We ran HSE06 on r2SCAN geometries on Si-site Nb impurity at the Lomer edge dislocation with C core in SiC in F-43m (Burgers vector 1/2⟨110⟩, line along ⟨110⟩, glide plane (001), core structure: 5/7 ring, one defect per 12.3 Å of line) (remark: the same calculation in r2SCAN missed its lab check in Si; the crystal between the cell's cores is strongly sheared) and found that its binding energy to the dislocation (positive = attractive) at a Fermi level 0.34 eV above the VBM is 1.33 eV and its binding energy to the dislocation (positive = attractive) at a Fermi level 2.18 eV above the VBM is 2.05 eV.
We ran dielectric-dependent r2SCAN hybrid on r2SCAN geometries on interstitial Mn at the perfect screw dislocation in Si in Fd-3m (Burgers vector 1/2⟨110⟩, line along ⟨110⟩, core structure: glide set, reconstructed with a double period, one defect per 15.4 Å of line) (remark: the same calculation in r2SCAN missed its lab check; the clean core has a lower form, which was corrected for) and found that its defect–dislocation interaction energy at defect charge q = +1, with attraction counted as positive is 0.93 eV.
When Be interstitial at the P-core 90° Shockley partial dislocation in InP in F-43m (Burgers vector 1/6⟨112⟩, line along ⟨110⟩, glide plane (111), core structure: glide set, with the double-period reconstruction, one defect per 16.7 Å of line) is calculated with HSE06 on r2SCAN geometries (remark: the same calculation in r2SCAN missed its lab check in Si), the E_b to the dislocation (E_b > 0 attractive), E_F at midgap, q_core = 0, q_bulk = +2 is 1.14 eV.
When substitutional Bi on the As site at the Ga core of the vacancy Frank partial in GaAs in F-43m (b = 1/3⟨111⟩, ξ = ⟨110⟩, SF plane (111), best core geometry from the search, supercell length 16.0 Å per defect along the line) is calculated with DFT (r2SCAN) (remark: this method missed its lab check in Si), the defect–dislocation interaction energy at defect charge q = 0, with attraction counted as positive is 0.74 eV.